DFT results

crystal, symmetry, system, theory, remark, result
GeSb2S4, R3m, under -0.8% of biaxial strain in the (0001) plane, rev-vdW-DF2, -, cell length a 3.832 Å; unit cell dimension c 38.08 Å
Hf5Se4, I4/m, "Br-on-Se substitution (Br_{Se}), 1 in 12", GGA-PBEsol, -, density of electronic states g(E) within roughly 0.4 eV on either side of the Fermi level 0.459 states/eV per atom
TaPtSi, P21/m, -, HSE06 hybrid DFT, -, density of electronic states g(E) within roughly 0.4 eV on either side of the Fermi level 0.242 states/eV per atom; arithmetic mean of the Voigt and Reuss shear moduli 98.19 GPa; Hill-averaged Young's modulus 255.7 GPa; νH 0.302; aggregate compressional wave velocity VP 4.870 km s⁻¹; transverse elastic wave velocity in the polycrystal 2.593 km s⁻¹
Ni2GaO4, I41/amd, "Ge-on-Ga substitution (Ge_{Ga}), 1 in 4", r2SCAN+rVV10, -, energy of substitution 0.0 eV
rhombohedral BiAlO3, -, "Cr-on-Al substitution (Cr_{Al}), 1 in 8", HSE06 hybrid DFT, -, cell length a 5.384 Å; unit cell dimension c 13.41 Å; average nearest-neighbor distance at the 6-coordinate dopant site 1.977 Å; relative change in mean atomic volume 0.931 %
D88 Zr5Si3, -, "Au-on-Zr substitution (Au_{Zr}) (8-fold site), 1 in 20", optB88-vdW, doubtful: it includes the strain energy of another functional's geometry, energy of substitution 1.6 eV
Cs2MoF6, P-3m1, -, rVV10, -, maximum atom-resolved spin moment 1.644 μ_B
SrMg2Au (110), Cmcm, 8.2 Å film, r2SCAN meta-GGA, doubtful, density of electronic states g(E) within roughly 0.2 eV on either side of the Fermi level 0.757 states/eV per atom
Sc4Rh5In, P4/mmm, -, r2SCAN meta-GGA, -, cell length a 3.223 Å; unit cell dimension c 15.88 Å
RuIr5 (110), P4/mmm, 7.6 Å film, HSE06 hybrid DFT, doubtful: it includes the strain energy of another functional's geometry, surface formation energy 3.5 J/m2
Sr2PdAuIn4, Amm2, "(010) surface, 4.6 Å film", GGA-PBEsol, -, density of electronic states g(E) within roughly 0.2 eV on either side of the Fermi level 0.764 states/eV per atom
Ag2Sn, -, "(100) slab, about 7 Å thick, with Bi for the outermost Sn", N12, doubtful, density of electronic states g(E) within roughly 0.2 eV on either side of the Fermi level 0.283 states/eV per atom
Pt2Cu3Al4, P2/m, "Pd-on-Cu substitution (Pd_{Cu}) (next to 5 Al, 2 Cu and 3 Pt), 1 in 12", r2SCAN meta-GGA, -, cell length a 5.085 Å; unit-cell parameter b 4.062 Å; unit cell dimension c 6.834 Å; average nearest-neighbor distance at the 10-coordinate dopant site 2.665 Å; relative change in mean atomic volume 0.424 %
CaRu2C2 (100), I4/mmm, 7.5 Å film, HISS+SOC, doubtful: it includes the strain energy of another functional's geometry, surface formation energy 1.3 J/m2
BaRh2Zn2, I4/mmm, "La-on-Ba substitution (La_{Ba}), 1 in 5", r2SCAN meta-GGA, -, density of electronic states g(E) within roughly 0.4 eV on either side of the Fermi level 0.385 states/eV per atom
La2Pt2SbP, P3m1, "neutral P-on-Pt antisite (next to 3 Sb), 24-atom cell, from the pure elements", HSE06 hybrid DFT, doubtful: it includes the strain energy of another functional's geometry, E_f 2.2 eV